Calculated properties

monoclinic tantalum ditelluride (space group No. 12), Hf substituting for Ta (site 1 of 2), 1 in every 9 substituted
functional: rVV10
energy of substitution: -0.98 eV

LiNbO3-type ZnTiO3 (space group R3c), Cd substituting for Zn, 1 in 8
functional: SCAN+rVV10
remark: doubtful: it includes the strain energy of another functional's geometry
energy of substitution: 0.95 eV

Ba5BiGe2 (space group No. 69), As substituting for Ge, 1 in every 8 substituted
functional: HSE06
energy of substitution: -1.39 eV

Mo3VS3Te5 (space group P1), Ta substituting for Mo (site 1 of 3), 1 in 6
functional: HSE06
remark: doubtful: it includes the strain energy of another functional's geometry
energy of substitution: -0.78 eV

Pt2S5Se3Sn2 (space group No. 6), P substituting for S (site 2 of 5), 1 in every 10 substituted
functional: r2SCAN+D3(BJ)
energy of substitution: 1.72 eV

HfPdAgIn intermetallic (space group No. 216), Si substituting for In, 1 in every 8 substituted
functional: r²SCAN
energy of substitution: 0.56 eV

HfZr2Ru3 (space group P4/mmm), W substituting for Hf, 1 in 4
functional: r²SCAN
energy of substitution: 2.83 eV

strontium silver bismuth selenide (SrAgBiSe3) (space group No. 11), Sn substituting for Bi, 1 in every 4 substituted
functional: mBEEF
remark: doubtful: it includes the strain energy of another functional's geometry
energy of substitution: 0.42 eV

Pt2Al3 intermetallic (space group No. 164), Na substituting for Pt, 1 in every 18 substituted
functional: r²SCAN
remark: doubtful
energy of substitution: 4.36 eV

Sc2Zr3Zn2 intermetallic (space group No. 160), Au substituting for Zn (next to 4 Sc, 3 Zn and 4 Zr), 1 in every 8 substituted
functional: optB88-vdW
remark: doubtful: it includes the strain energy of another functional's geometry
energy of substitution: -0.84 eV

beta-indium monoselenide, Cd substituting for In, 1 in every 16 substituted
functional: r2SCAN+rVV10
remark: doubtful
energy of substitution: 0.88 eV

hafnium zirconium nitride (Hf3Zr5N8) (space group No. 2), C substituting for N (site 2 of 4), 1 in every 16 substituted
functional: r²SCAN
energy of substitution: 1.29 eV

barium strontium platinum germanide (BaSrPtGe) (space group No. 160), Al substituting for Ge, 1 in every 7 substituted
functional: HSE06
energy of substitution: 0.28 eV

GaGeNaO4 (space group No. 82), Sn substituting for Ga, 1 in every 5 substituted
functional: HSE06
remark: doubtful: it includes the strain energy of another functional's geometry
energy of substitution: 3.04 eV

BrFILa (space group No. 160), Cl substituting for I, 1 in every 7 substituted
functional: SevenNet-0+D3(BJ) (machine-learned potential)
energy of substitution: -0.90 eV

tin germanide (SnGe13) (space group No. 1), Ga substituting for Ge (site 12 of 13), 1 in every 26 substituted
functional: r²SCAN
energy of substitution: 0.07 eV

LaAuIn5 (space group P4/mmm), Pb substituting for In (12-fold site), 1 in 20
functional: r2SCAN+rVV10
remark: doubtful
energy of substitution: 0.14 eV

vanadium monosulfide (VS) (space group No. 187), Ti substituting for vanadium, 1 in every 18 substituted
functional: GGA-PBEsol
energy of substitution: -1.02 eV

Ag5In (space group R32), Cd substituting for In, 1 in 4
functional: HSE06
energy of substitution: 0.05 eV

Ge2SiTi3Zr3 (space group No. 157), As substituting for Ge, 1 in every 12 substituted
functional: PET-OMat-S (machine-learned potential)
energy of substitution: -0.81 eV

Ba2IrO4 (space group I4/mmm), Al substituting for Ir, 1 in 5
functional: GGA-PBEsol
energy of substitution: -6.24 eV

niobium titanium carbide (Nb2TiC3) (space group No. 12), O substituting for C (site 1 of 2), 1 in every 18 substituted
functional: GGA-PBEsol
energy of substitution: -3.34 eV

chalcopyrite CdSiAs2 (space group I-42d), Se substituting for Si, 1 in 10
functional: LDA
energy of substitution: 1.88 eV

In3GaPSb3 (space group R3m), Se substituting for P, 1 in 4
functional: mBEEF
remark: doubtful: it includes the strain energy of another functional's geometry
energy of substitution: -0.22 eV

Mg2Zn3Ga4 intermetallic (space group No. 69), Cu substituting for Ga, 1 in every 16 substituted
functional: r2SCAN+SOC
remark: doubtful: it includes the strain energy of another functional's geometry
energy of substitution: -0.17 eV

platinum telluride (PtTe) (space group No. 166), As substituting for Te, 1 in every 14 substituted
functional: r2SCAN+rVV10+SOC
remark: doubtful: it includes the strain energy of another functional's geometry
energy of substitution: 0.40 eV

delta′-NbN (space group P63/mmc), Zn substituting for Nb, 1 in 18
functional: HSE06
energy of substitution: 3.81 eV

CaCuAl intermetallic (space group No. 157), Ga substituting for Al, 1 in every 9 substituted
functional: r²SCAN
energy of substitution: -0.21 eV

Zr5ZnSb3 (space group P63/mcm), Cd substituting for Zn, 1 in 4
functional: GGA-PBEsol
energy of substitution: 0.85 eV

CaSc2O4 (space group I41/amd), Se substituting for O, 1 in 16
functional: GGA-PBEsol
energy of substitution: 3.95 eV

rock-salt SrO (space group Fm-3m), Ti substituting for Sr, 1 in 16
functional: r²SCAN
energy of substitution: 2.61 eV

HgPSb (space group No. 156), Si substituting for P, 1 in every 24 substituted
functional: GGA-PBEsol
energy of substitution: 0.23 eV